DFT results

When TaNbO5 (Pmn21) (+3% uniaxial strain along [001]) is calculated with PET-MAD-S 1.6 (machine-learned potential), the volume is 14.0 Å^3/atom.

We ran r2SCAN on CoPdSi2 (P21) (+1.2% uniaxial strain along [100]) and found that its volume is 12.3 Å^3/atom.

We ran r2SCAN on AgInBi2 (P-6m2) and found that its volume is 28.7 Å^3/atom.

We ran PBE on PdNiSi2 (P21/m) and found that its volume is 13.7 Å^3/atom.